Simulation summary

PbGe3Te12 (space group I4/mmm) by DFT (PBEsol) (remark: doubtful: the cell and its end members may not have kept one structure) → alloy formation enthalpy from the P4/mmm parent compounds PbTe$_3$ and GeTe$_3$ -0.911 meV atom⁻¹